Calculated properties

gaseous Sb(NMe2)2, name: bis(dimethylamido)antimony by B2GP-PLYP-D3(BJ)//ωB97X-D3(BJ) (remark: not checked against measurements) → vertical ionisation energy (VIE) 6.21 eV, adiabatic ionization energy (AIE) 5.88 eV, EA_vert 0.55 eV, adiabatic electron affinity (AEA) 1.04 eV, vertical electron detachment energy of the anion 1.27 eV
gaseous GeCl2(OEt), name: dichloro(ethoxo)germanium by r²SCAN-D4//ωB97X-D3(BJ) (remark: not checked against measurements) → vertical ionisation energy (VIE) 8.91 eV, adiabatic ionization energy (AIE) 7.99 eV, EA_vert 2.26 eV, adiabatic electron affinity (AEA) 3.36 eV, vertical electron detachment energy of the anion 4.10 eV
gaseous P2, name: diphosphorus by r²SCAN-D4//ωB97X-D3(BJ) (remark: this method's mean absolute error is over its lab check's limit) → vertical ionisation energy (VIE) 10.59 eV
gaseous BH2(OH2), name: aquadihydridoboron by ωB97M-V//ωB97X-D3(BJ) (remark: not checked against measurements; the neutral has a lower form) → vertical ionisation energy (VIE) 6.58 eV, adiabatic ionization energy (AIE) 5.52 eV, adiabatic EA (anion relaxes to weakly associated fragments) 3.56 eV
gaseous ZrHCl, name: chlorohydridozirconium by PBE0-D3(BJ)//ωB97X-D3(BJ) (remark: not checked against measurements) → vertical ionisation energy (VIE) 7.30 eV, adiabatic ionization energy (AIE) 7.08 eV, EA_vert 0.86 eV, adiabatic electron affinity (AEA) 0.92 eV, vertical electron detachment energy of the anion 1.09 eV
gaseous HfF4(PH3), name: tetrafluoro(phosphine)hafnium by B2GP-PLYP-D3(BJ)//ωB97X-D3(BJ) (remark: not checked against measurements) → vertical ionisation energy (VIE) 11.66 eV, adiabatic ionization energy (cation is a weakly bound complex of fragments) 9.76 eV, adiabatic electron affinity (AEA) 0.17 eV, vertical electron detachment energy of the anion 1.26 eV
gaseous InMe(OMe)2, name: dimethoxo(methyl)indium by r²SCAN-D4//ωB97X-D3(BJ) (remark: not checked against measurements; an electronic state is unsure) → vertical ionisation energy (VIE) 8.69 eV
gaseous AlHCl2, name: dichlorohydridoaluminium by ωB97M-V//ωB97X-D3(BJ) → vertical ionisation energy (VIE) 11.84 eV, adiabatic ionization energy (AIE) 11.13 eV
gaseous Cu(O2CH), name: (formato)copper by ωB97M-V//ωB97X-D3(BJ) (remark: not checked against measurements; the double hybrid and the other functionals disagree) → vertical ionisation energy (VIE) 9.38 eV, adiabatic ionization energy (AIE) 8.99 eV
gaseous CH2BrI, name: bromoiodomethane by B2GP-PLYP-D3(BJ)//ωB97X-D3(BJ) → vertical ionisation energy (VIE) 9.55 eV
gaseous OBr2, name: oxygen dibromide by r²SCAN-D4//ωB97X-D3(BJ) (remark: not checked against measurements) → vertical ionisation energy (VIE) 9.84 eV, EA_vert 1.77 eV, adiabatic electron affinity (AEA) 2.79 eV, vertical electron detachment energy of the anion 3.54 eV
gaseous TiCl3(NH2), name: amidotrichlorotitanium by PBE0-D3(BJ)//ωB97X-D3(BJ) (remark: not checked against measurements) → vertical ionisation energy (VIE) 10.27 eV, adiabatic ionization energy (AIE) 9.73 eV, EA_vert 1.70 eV, adiabatic electron affinity (AEA) 2.21 eV, vertical electron detachment energy of the anion 2.66 eV
gaseous Si(OMe)3(O2CH), name: (formato)trimethoxysilane by r²SCAN-D4//ωB97X-D3(BJ) (remark: not checked against measurements) → vertical ionisation energy (VIE) 9.56 eV, adiabatic ionization energy (AIE) 9.19 eV
gaseous GaMe(NMe2)2, name: bis(dimethylamido)(methyl)gallium by r²SCAN-D4//ωB97X-D3(BJ) (remark: this method's mean absolute error is over its lab check's limit) → vertical ionisation energy (VIE) 6.97 eV
gaseous ZnEt, name: ethylzinc by PBE0-D3(BJ)//ωB97X-D3(BJ) (remark: not checked against measurements) → vertical ionisation energy (VIE) 7.08 eV, adiabatic ionization energy (AIE) 6.99 eV, EA_vert 0.62 eV, adiabatic electron affinity (AEA) 0.70 eV, vertical electron detachment energy of the anion 0.73 eV
gaseous GeH3(iBu), name: isobutylgermane by r²SCAN-D4//ωB97X-D3(BJ) (remark: not checked against measurements) → vertical ionisation energy (VIE) 9.93 eV, adiabatic ionization energy (AIE) 9.01 eV